DFT results

## BeCdSSe(11-20) slab [P3m1], thickness t = 13.3 Å
PET-OMAD-S (machine-learned potential) results
surface energy: 0.00 J m-2

## Sr2Sc2Bi2S [I4/mmm], neutral Sr_Bi center, 35-atom supercell, referenced to the pure elements
OFR2 results
remark: doubtful: it includes the strain energy of another functional's geometry
E_f: 4.30 eV

## Mg2Pd2Ga3(001) slab [C2/m], thickness t = 18.6 Å
MS-PBEl results
DOS near EF (about ±0.2 eV): 0.325 states/eV per atom

## TiOsRuSi [F-43m]
WC results
remark: doubtful: it includes the strain energy of another functional's geometry
TiRu2Si–TiOs2Si mixing energy (Fm-3m endmembers as reference): -1.212 meV atom⁻¹

## Zr5Ru(110) slab [P4/mmm], thickness t = 9.2 Å
r2SCAN+D3(BJ) results
DOS near EF (about ±0.2 eV): 1.116 states/eV per atom

## YbPdTl [P31m], Zn substituting for Tl, 1 in 9
PET-OMat-S (machine-learned potential) results
substitution energy: -0.34 eV

## Al5PSb4 [I-4], neutral Al vacancy (next to 4 Sb), 40-atom cell
HISS results
remark: doubtful
net spin magnetization integrated over the cell: 3 Bohr magnetons

## beta1-K2ThF6, neutral V_K center, 27-atom supercell, referenced to the pure elements
SevenNet-l3i5 (machine-learned potential) results
E_f: 5.82 eV

## CrSb3S8 [R-3m], 2D slab, 1L nanosheet
vdW-DF-C09 results
calculated band-gap energy: 0.00 eV

## Sc6SbSe5 [C2/m]
r²SCAN results
volume per atom: 21.2 Å^3/atom

## Ag2GeTe3(010) slab [Cc], thickness t = 13.3 Å
r²SCAN results
IP: 5.13 eV

## TaV3Te8 [P-6m2], Sb_Te center (site 4 of 4), 1 out of 24
r2SCAN+D3(BJ) results
DOS near EF (about ±0.4 eV): 0.445 states/eV per atom
spin polarization near EF: 35.39 %
highest spin magnetic moment among all atomic sites: 1.431 Bohr magnetons

## Ca4GeS5 [I4], (100) surface, 17.7 Å film
r²SCAN results
surface energy: 0.57 J m-2

## Zr6NbRh5 [Immm], (001) surface, 13.7 Å film
HSE results
DOS near EF (about ±0.2 eV): 0.500 states/eV per atom

## In4GaAl3Sb8 [Cm]
HSE results
calculated largest energy gap near the Fermi level: 0.944 eV
calculated energy gap between occupied and unoccupied states: 0.944 eV

## MnRhPtAl(110) slab [F-43m], thickness t = 8.6 Å
WC results
work function: 4.86 eV

## PdAuAg [C2]
EAM (force field) results
VRH shear modulus G: 37.92 GPa
polycrystalline Young's modulus (Hill): 105.3 GPa
polycrystalline Poisson's ratio ν (Hill average): 0.388
polycrystalline longitudinal sound velocity: 3.824 km/s
transverse elastic wave velocity in the polycrystal: 1.635 km/s
ΘD (elastic): 218.1 K

## Hf3Mo2Pd(010) slab [Cmmm], thickness t = 20.6 Å
r2SCAN+SOC results
work function: 4.50 eV

## Sc3MnAl3Si2 [P31m], Sn_Si center, 1 out of 6
GGA-PBEsol results
remark: not the ground state
DOS near EF (about ±0.4 eV): 0.540 states/eV per atom
spin polarization near EF: -44.93 %
net spin magnetization integrated over the cell: 4.106 Bohr magnetons
highest spin magnetic moment among all atomic sites: 1.653 Bohr magnetons

## Li3CuCl4(11-20) slab [R3m], thickness t = 5.7 Å
PBEsol+U results
remark: doubtful: it includes the strain energy of another functional's geometry
surface energy: 0.21 J m-2

## Ru6Pt [R-3m], (11-20) surface, 4.0 Å film
PET-OMAD-S (machine-learned potential) results
surface energy: 3.05 J m-2

## CoPt2Ni3 [P3m1]
PET-OMat-S (machine-learned potential) results
bulk modulus: 212 GPa

## V2W3CN4 [P3m1], neutral N vacancy (site 3 of 4), 40-atom cell
r2SCAN+SOC results
DOS near EF (about ±0.4 eV): 0.259 states/eV per atom

## Pd4Te [P-421c]
GGA-PBEsol results
bulk modulus: 157 GPa

## LaPt, (110) film, about 13 Å thick, with Sc for the outermost La
GGA-PBEsol results
DOS near EF (about ±0.2 eV): 0.575 states/eV per atom

## Sn3ZnO4 [Amm2], 2D slab, 1L nanosheet
r²SCAN results
hole effective mass (harmonic mean over directions): 5.194 m0

## Pd3AuBi2Sb6 [R-3], P_Bi center, 1 out of 8
r²SCAN results
length of lattice vector a: 9.402 Å
cell parameter along the c axis: 11.29 Å
⟨d⟩ from the doped site to its 4 NNs: 2.548 Å
change in cell volume per atom: -1.398 %

## InAlBP3(010) slab [Imm2], thickness t = 9.2 Å
HSE results
calculated direct band gap: 1.046 eV

## Cd2HgO3(11-20) slab [R-3m], thickness t = 5.1 Å
HSE results
calculated direct band gap: 1.915 eV

## TiIrCoGe [I-4m2]
GGA-PBEsol results
lowest zone-center optical phonon frequency (negative if imaginary): 117.7 cm⁻¹

## B2 CoAl [Pm-3m], Pt substituting for Co, 1 in 16
r²SCAN results
length of lattice vector a: 2.840 Å
⟨d⟩ from the doped site to its 8 NNs: 2.532 Å
change in cell volume per atom: 1.831 %

## orthorhombic CaVO3
r²SCAN results
DOS near EF (about ±0.4 eV): 0.369 states/eV per atom